Computed values

Calculations on CaLa3GaSi3 (space group Pmm2, no. 25) with r2SCAN meta-GGA yield a plasma frequency of 2.21 eV, a rms Fermi velocity of 3.25 ×10⁵ m/s, a resistivity times mean free path of 35.5 ×10⁻¹⁶ Ω m², a lowest plasma frequency of 0.79 eV, a highest plasma frequency of 3.14 eV and a resistivity times mean free path along best axis of 19.8 ×10⁻¹⁶ Ω m².

Calculations on Bi4Se2S (space group R-3m) with r2SCAN+rVV10 yield a plasma frequency of 1.12 eV, a rms Fermi velocity of 4.18 ×10⁵ m/s, a resistivity times mean free path of 188 ×10⁻¹⁶ Ω m², a lowest plasma frequency of 0.76 eV, a highest plasma frequency of 1.26 eV and a resistivity times mean free path along best axis of 146 ×10⁻¹⁶ Ω m².